Calculated properties

Crystal & Symmetry & Case & Functional & Remark & Result \\
\hline
ZnSb2 & P2_1/c & electrons in the conduction band & r²SCAN + SOC & The undoped crystal's own electrons and holes change the coefficient by 10 μV/K or more up to 10¹⁸ per cm³ at 600 K and up to 10¹⁹ at 900 K, and the second set's often at heavier doping and lower temperature too. Those values hang on the gap, and on giving electrons and holes the same relaxation time. r2SCAN usually makes a gap too narrow. HSE06 gives these bands a gap of 0.80 eV & Seebeck coefficient at 600 K (doping 1e+18 per cm³) -481 μV/K; Seebeck coefficient at 600 K (doping 1e+19 per cm³) -355 μV/K; Seebeck coefficient at 600 K (doping 1e+20 per cm³) -187 μV/K; Seebeck coefficient at 600 K (doping 1e+21 per cm³) -56 μV/K \\
MnP2S6 & C2 & at 300 K & r²SCAN+rVV10 & - & lattice thermal conductivity (a) 14 W/(m K); lattice thermal conductivity (b) 13 W/(m K); lattice thermal conductivity (c) 3.4 W/(m K) \\
stannite Cu2CdSiTe4 & I-42m & - & r²SCAN + SOC & The undoped crystal's own electrons and holes change the coefficient by 10 μV/K or more up to 10¹⁸ per cm³ at 600 K and up to 10¹⁹ at 900 K, and the second set's often at heavier doping and lower temperature too. Those values hang on the gap, and on giving electrons and holes the same relaxation time. r2SCAN usually makes a gap too narrow. HSE06 gives these bands a gap of 1.10 eV & undoped Seebeck coefficient (a, 300 K) -390 μV/K; undoped Seebeck coefficient (a, 600 K) -233 μV/K; undoped Seebeck coefficient (a, 900 K) -166 μV/K; undoped Seebeck coefficient (c, 300 K) -166 μV/K; undoped Seebeck coefficient (c, 600 K) -93 μV/K; undoped Seebeck coefficient (c, 900 K) -56 μV/K \\
TaMgLaSrO6 & Pc & - & r2SCAN & signs depend on the cell's orientation & ions' part of the Pockels coefficient (r42) -3.82 pm/V; ions' part of the Pockels coefficient (r23) -3.69 pm/V; ions' part of the Pockels coefficient (r13) 3.02 pm/V; ions' part of the Pockels coefficient (r51) 2.52 pm/V; ions' part of the Pockels coefficient (r11) -1.38 pm/V; ions' part of the Pockels coefficient (r31) 1.16 pm/V \\
kesterite copper zinc germanium selenide & - & - & r2SCAN & - & mean electronic permittivity 11.82 \\
BiGd3O7 & Cmcm & - & r2SCAN & - & formation energy -2.91 eV/atom \\
Sn2Pt2NbSc & Pmn2_1 & electrons in the conduction band & r²SCAN + SOC & The undoped crystal's own electrons and holes change the coefficient by 10 μV/K or more up to 10¹⁸ per cm³ at 600 K and up to 10¹⁹ at 900 K, and the second set's often at heavier doping and lower temperature too. Those values hang on the gap, and on giving electrons and holes the same relaxation time. HSE06 gives these bands a gap of 0.88 eV & highest power factor over relaxation time (300 K) 7.8 ×10¹⁰ W/(m K² s); highest power factor over relaxation time (600 K) 20 ×10¹⁰ W/(m K² s); highest power factor over relaxation time (900 K) 32 ×10¹⁰ W/(m K² s) \\
VNaO2F2 & P2_1 & holes in the valence band & r²SCAN + SOC & - & highest power factor over relaxation time (300 K) 34 ×10¹⁰ W/(m K² s); highest power factor over relaxation time (600 K) 48 ×10¹⁰ W/(m K² s); highest power factor over relaxation time (900 K) 53 ×10¹⁰ W/(m K² s) \\
monoclinic libethenite (copper hydroxyphosphate) & - & - & r2SCAN & - & rms displacement at 298 K (Cu, a) 0.099 Å; rms displacement at 298 K (Cu, b) 0.116 Å; rms displacement at 298 K (Cu, c) 0.093 Å; rms displacement at 298 K (H, a) 0.192 Å; rms displacement at 298 K (H, b) 0.128 Å; rms displacement at 298 K (H, c) 0.186 Å \\
Ca3Sr2P4 & P2_1/c & - & r2SCAN & without LO-TO splitting & highest zone-center phonon 384 cm-1 \\
Sr2CrN3 & P-1 & at 300 K & r2SCAN & - & frequency below which heat is carried (50%) 55 cm-1; frequency below which heat is carried (90%) 163 cm-1 \\
Zn2SrK2O4 & C2/m & - & r2SCAN & - & rms displacement along one axis at 0 K (K) 0.061 Å; rms displacement along one axis at 0 K (Sr) 0.040 Å; rms displacement along one axis at 0 K (Zn) 0.046 Å; rms displacement along one axis at 0 K (O) 0.061 Å \\